Compound; Symmetry; System; Theory; Remark; Result
Nb16InPbSi6C8; P-6; -; DFT-PBEsol; -; magnetic moment per atom 0.00 μ_B/atom
Ba4Ga2HfTeO12; C2/m; -; DFT-r2SCAN; -; atomic volume 13.6 Å^3/atom
Li2Ba2AsP; Pmmn; -; DFT-HSE06; -; atomic volume 26.3 Å^3/atom
LaZr4Ru3Sn intermetallic; P4/nmm; (001) slab; DFT-r2SCAN; -; E_vac − E_F 2.52 eV
tantalum rhenium oxide (TaReO6); P4/n; (001) slab; band alignment in G0W0 (on r2SCAN's bands); -; "ionization energy (G0W0) 8.49 eV; E_vac − E_CBM (G0W0, most stable face) 6.26 eV"
Cu12Al13SiO27F; Pm; -; r2SCAN+U+rVV10; -; "G-modulus 69 GPa; modulus of elasticity in tension 178 GPa"
NdTiSbO6; P-1; gap: HSE06, wavelength: 589, thickness: 500; DFT-r2SCAN; 4f levels left out; calculated E_P at the smallest direct gap 0.00 eV
BaThCuZnSi2; P21/m; -; DFT-r2SCAN; -; formation energy per atom -0.51 eV/atom
AgBeGaTe3; Cm; -; r2SCAN+rVV10; -; "crystal density 5.76 g/cc; E_hull (compound itself excluded from the hull) 45 meV atom⁻¹; energy of cohesion 3.24 eV/atom"
InGa3(BO3)4; R32; -; r2SCAN+rVV10; -; "energy separation to the next conduction band at the CBM 3.75 eV; smallest energy separation to the next band among states near the valence band maximum 0.11 eV; minimum eigenvalue of the hole effective-mass tensor 3.89 m_e; hole effective mass in the heaviest direction 15.79 m_e; depth of the highest opposite-spin valence state below the valence band maximum 0.00 eV; vertical energy spacing from the valence band edge to the next band below 0.32 eV"
titanium vanadium boride (TiVB3); Cmcm; (111) slab; DFT-PBEsol; -; E_vac − E_F 4.47 eV
Ba2CBi; Cc; -; r2SCAN+rVV10; -; magnetic moment per atom 0.00 μ_B/atom